We ran PBEsol on monoclinic Co₇CuTa₄ [C2/m, #12] ((100) biaxial strain, ε = -1%) and found that its cell volume per atom is 12.2 Å3/atom.